PBE+D3(BJ) predicts that CoSO (space group P3m1) has a near-Fermi-level density of states (DOS, window half-width ≈ 0.2 eV) of 0.977 states/eV per atom, a ⟨vF⟩ of 1.947 10⁵ m/s, a spin polarisation of the electronic states near the Fermi level of -17.26 % and a largest on-site spin moment of 0.154 μB.
PBE gives the MgSnSTe(11-20) surface (space group R3m, no. 160) (18.3 Å film) a valence band maximum below the vacuum level of 4.13 eV.
PBE gives CoCuAs4 (space group P-1, no. 2) a calculated electronic band gap of 0.00 eV.
PBEsol predicts that a 2D sheet of Al4TeSeS2 (remark: doubtful) has a CBM depth below vacuum of 4.10 eV.
rev-vdW-DF2 predicts that a 2D sheet of GeBiSbTe4 (space group R3m, no. 160) (2 layers) (remark: doubtful) has an electron work function of 4.48 eV.
PBE predicts that Al substituting for Co in delafossite PdCoO2 (space group R-3m) (1 in 7) has an a of 2.861 Å, a unit-cell edge length c of 17.87 Å, an avg. dopant–NN distance (6 neighbors) of 1.903 Å and a volume change per atom of 0.114 %.
HSE06@PBE predicts that a sheet of WMoTe4 (space group Cm) (1 layer) has a calculated electronic band gap of 1.63 eV.
r2SCAN predicts that a Ge-on-As substitution (Ge_As) in NaCl-type tin arsenide (1 in 16) (remark: doubtful: it includes the strain energy of another functional's geometry) has a ΔE_sub of 0.65 eV.
PBEsol gives the TaNbC2(010) surface (space group R-3m, no. 166) (6.3 Å film) a calculated electronic band gap of 0.00 eV.
r2SCAN+D4 gives a sheet of InGaS2 (space group R3m) (4 layers) (remark: doubtful) a valence band maximum below the vacuum level of 6.52 eV.
PBE predicts that TiPdAlAs (space group Pmn21) has an a of 3.588 Å, a unit cell dimension b of 5.824 Å and a unit-cell edge length c of 6.543 Å.
revPBE predicts that the Hg2PBr(11-20) surface (space group R3m, no. 160) (6.4 Å film) has a valence band maximum below the vacuum level of 5.30 eV.
r2SCAN predicts that the Ta2TiC3(001) surface (space group Immm, no. 71) (4.7 Å film) has a mean NN distance of 2.164 Å, a z_max − z_min of the slab's atomic positions of 3.156 Å and a closest atom–atom distance of 2.110 Å.
r2SCAN predicts that the lithium oxide(111) surface (space group Fm-3m, no. 225) (15.9 Å film) has a calculated smallest valence-to-conduction band gap at the same k-point of 3.440 eV.
PBEsol gives defect chalcopyrite cadmium gallium selenide (space group I-4, no. 82) a density of 5.330 g/cm³, a mean NN distance of 2.453 Å, an a of 5.728 Å, a unit-cell edge length c of 10.78 Å and an average distance from Ga to its 4 nearest neighbors of 2.424 Å. In the lab, it shows a density of 5.32 g/cm³ (defect chalcopyrite) and a = 5.743, c = 10.73 Å (defect chalcopyrite, 298 K).
r2SCAN gives wurtzite mercury sulfide (remark: doubtful: it includes the strain energy of another functional's geometry) a formation energy of -0.25 eV/atom. Experimentally, HgS (P3121) has a formation enthalpy of -58.2 kJ/mol (298 K, red form).